DFT results

We ran r2SCAN+rVV10 on Cd1 Pb1 S2 (space group C2/m) (remark: doubtful: the cell and its end members may not have kept one structure) and found that its excess enthalpy over a mechanical mixture of Fm3̄m PbS and Fm3̄m CdS is 25.25 meV/atom.